r2SCAN meta-GGA run on orthorhombic Rb3K3OTe2 (Fmm2) finished: mean nearest-neighbor distance d_NN(K) = 2.507 angstrom